Calculated properties

WV2C2 (space group R-3m) | SG4 | density of states N(E) averaged over approximately E$_{F}$ ± 0.2 eV: 0.723 states/eV per atom
tetragonal Hf$_{2}$ZnNi$_{3}$Al$_{2}$ (space group P$\bar{4}$m2) | r2SCAN+rVV10 | density of states N(E) averaged over approximately E$_{F}$ ± 0.2 eV: 0.452 states/eV per atom
hexagonal TiNbAl (space group P6$_{3}$/mmc) | TM | density of states N(E) averaged over approximately E$_{F}$ ± 0.2 eV: 0.448 states/eV per atom
hexagonal MnGaO$_{3}$ (space group P6$_{3}$/mmc), at the lattice parameters of NiGaO$_{3}$ | LDA | density of states N(E) averaged over approximately E$_{F}$ ± 0.2 eV: 0.272 states/eV per atom | spin polarization near the Fermi level: 98.77 % | maximum local spin moment: 3.668 μ_B
cubic BaPt$_{4}$Al (space group F$\bar{4}$3m) | SCAN+rVV10 | density of states N(E) averaged over approximately E$_{F}$ ± 0.2 eV: 0.282 states/eV per atom
tetragonal Ni$_{2}$AuSi (space group P4/mmm), at the lattice parameters of Ni$_{2}$AuGa | r2SCAN (remark: doubtful) | density of states N(E) averaged over approximately E$_{F}$ ± 0.2 eV: 0.706 states/eV per atom | maximum local spin moment: 0.140 μ_B | unscreened plasma frequency along c: 4.337 eV | (ρλ)_ab: 9.169 10⁻¹⁶ Ω m² | bulk resistivity × MFP, c direction: 10.26 10⁻¹⁶ Ω m²
Ni6In2N (space group Fm-3m) | PBEsol (remark: doubtful: the average over energy may be far from the value at the Fermi level itself, and can even change the other way) | density of states N(E) averaged over approximately E$_{F}$ ± 0.2 eV: 0.661 states/eV per atom
tetragonal CaMg$_{2}$Cu$_{4}$ (space group I4/mmm) | HSE06 | density of states N(E) averaged over approximately E$_{F}$ ± 0.2 eV: 0.243 states/eV per atom